Computed values

* marcasite-type iron diselenide: GW (G0W0 from PBE) calculated smallest direct gap 0.944 eV
* rock-salt barium sulfide, -1.6% biaxial strain in the (110) plane: PBEsol density 4.502 g/cm³, mean distance to the nearest neighbour 3.120 Å, shortest distance from S to its first shell of neighbours 3.120 Å, longest distance from S to its first shell of neighbours 3.165 Å, strain normal to the (110) plane 1.229 % [observed: unstrained BaS (Fm-3m): density 4.25 g/cm³ (given as specific gravity)]
* GaAlP2 (P3m1), at 4 GPa: PBEsol lowest optical phonon at the zone centre (negative if imaginary) 79.59 cm⁻¹, mean lattice thermal conductivity at 300 K 52.41 W/(m K), lattice thermal conductivity across the c axis at 300 K 56.84 W/(m K), lattice thermal conductivity along the c axis at 300 K 43.57 W/(m K), mean lattice thermal conductivity at 300 K with a single isotope of each element 53.83 W/(m K)
* B2 CoAl (Pm-3m), at 5 GPa: MEAM (force field) volume 11.4 Å³/atom